Computed values

## MoAs₂ (space group Cmc2₁), 12 GPa
HSE06 hybrid DFT results
electronic DOS in a window of about ±0.2 eV centered on the Fermi energy: 0.085 states/eV per atom

## TiBi (space group Pm3̄m)
HSE06 hybrid DFT results
electronic DOS in a window of about ±0.2 eV centered on the Fermi energy: 0.939 states/eV per atom
avg. Fermi velocity vF: 5.258 10⁵ m/s